First-principles data

* perovskite O3TiY, (100)-oriented surface, terminated by 2 O, with Y beneath: DFT-r2SCAN azimuthally averaged tensile surface stress 1.3 N/m
* D03 Co3Fe, (111)-oriented surface, terminated by half a plane of Fe, with Co beneath: DFT-r2SCAN azimuthally averaged tensile surface stress 2.2 N/m
* Hf2ZrN [Cmmm], (010) surface, ending in Hf over ZrN: DFT-r2SCAN azimuthally averaged tensile surface stress 2.2 N/m
* LaRh4Sr [No. 216], (100)-oriented surface, terminated by half a plane of La, with 2 Rh beneath: DFT-r2SCAN azimuthally averaged tensile surface stress 0.8 N/m
* lead titanate [No. 11], (100)-oriented surface, Pb-terminated, with O beneath: DFT-r2SCAN azimuthally averaged tensile surface stress 0.2 N/m
* Ca4MgRh [No. 15], (010)-oriented surface, terminated by 2 Ca, with Mg beneath: DFT-r2SCAN azimuthally averaged tensile surface stress -0.1 N/m
* BiAlS2 [C2/c], (100) surface, ending in half a plane of Bi over S: DFT-r2SCAN azimuthally averaged tensile surface stress 0.3 N/m
* Au2HfIn [No. 225], (110)-oriented surface, Au2HfIn-terminated, with Au2HfIn beneath: DFT-r2SCAN azimuthally averaged tensile surface stress 3.1 N/m
* LaPt2Zn3 [No. 191], (10-11)-oriented surface, terminated by half a plane of Zn, with Pt beneath: DFT-r2SCAN azimuthally averaged tensile surface stress 1.3 N/m
* lead diselenide [No. 12], (10-1)-oriented surface, Se-terminated, with Se and Pb beneath: r2SCAN+rVV10 azimuthally averaged tensile surface stress 0.6 N/m
* GdRu2P2 [I4/mmm], (101) surface, ending in P over Ru: DFT-r2SCAN azimuthally averaged tensile surface stress 1.3 N/m
* CaIn2 [No. 194], (10-12)-oriented surface, In-terminated, with In and 2 Ca beneath: DFT-r2SCAN azimuthally averaged tensile surface stress 0.5 N/m
* Co2Si-type dinickel germanide, (101)-oriented surface, Ge-terminated, with Ni and 2 Ni beneath: DFT-r2SCAN azimuthally averaged tensile surface stress 2.8 N/m
* Bi2Th [No. 129], (100)-oriented surface, terminated by half a plane of Bi2Th, with Bi2Th beneath: r2SCAN+rVV10 azimuthally averaged tensile surface stress 1.0 N/m
* bismuth scandate [No. 12], (100)-oriented surface, O-terminated, with Bi beneath: DFT-r2SCAN azimuthally averaged tensile surface stress 0.0 N/m
* AuHf2 [No. 139], (101)-oriented surface, terminated by half a plane of Au, with Hf beneath: DFT-r2SCAN azimuthally averaged tensile surface stress 2.1 N/m
* α-NbO2 [I41/a], (100) surface, ending in O over O and Nb: DFT-r2SCAN azimuthally averaged tensile surface stress 0.4 N/m
* BiCLa3 [No. 62], (100)-oriented surface, La-terminated, with La and C beneath: r2SCAN+rVV10 azimuthally averaged tensile surface stress 0.7 N/m
* FFeO3Se [No. 14], (001)-oriented surface, O-terminated, with Se beneath: r2SCAN+U azimuthally averaged tensile surface stress -0.3 N/m
* GeMn2 [No. 189], (10-10)-oriented surface, Mn-terminated, with Ge, Mn and GeMn2 beneath: DFT-r2SCAN azimuthally averaged tensile surface stress 0.0 N/m
* Se3Sn2Sr [No. 71], (101)-oriented surface, SnSe-terminated, with SrSe beneath: r2SCAN+rVV10 azimuthally averaged tensile surface stress 0.0 N/m
* CeN [Fm-3m], (110) surface, ending in CeN over CeN: DFT-r2SCAN azimuthally averaged tensile surface stress 1.1 N/m
* ScAu4 [I4/m], (101) surface, ending in Au over Au and Sc: DFT-r2SCAN azimuthally averaged tensile surface stress 1.6 N/m
* manganese aluminum germanide [No. 62], (013)-oriented surface, MnAlGe-terminated, with MnAlGe beneath: DFT-r2SCAN azimuthally averaged tensile surface stress 1.7 N/m